First-principles data

A sheet of WSe2 (+1% biaxial strain in its plane) was studied in GGA-PBE, where its conduction band minimum below the vacuum level equals 3.7 eV. Within GGA-PBEsol, a sheet of TiSSe (on the lattice of ZrSSe) is found to have a conduction band minimum below the vacuum level of 5.6 eV.